We ran r²SCAN+rVV10 on the (11-20) facet of ScCu4P2 (#166) (9.8 Å thick) and found that its work function φ is 4.50 eV.
We ran r2SCAN meta-GGA on a neutral missing manganese atom (next to 2 Fe, 4 Mn and 8 Ni) in Mn4FeNi5 (#12) (vs. pure elements, 30 atoms/cell) (remark: doubtful: it includes the strain energy of another functional's geometry) and found that its formation energy is 1.57 eV.